Computed values

We ran RPBE on Cu self-diffusion along the coincidence interface of Cu(111) with Ta-terminated trigonal Ta2N(0001) (coincidence-site match of 13:9 surface cells, θ = 13.9°, Ta2N strain -1.2%, -1.2%) (remark: the same calculation in r2SCAN missed its lab check; an idealized interface) and found that its activation energy for Cu vacancy migration along [-101] is 0.95 eV, its activation energy for Cu vacancy migration along [1-21] is 0.95 eV, its Cu self-interstitial Em ∥ [-101] is 0.13 eV and its Cu self-interstitial Em ∥ [1-21] is 0.13 eV.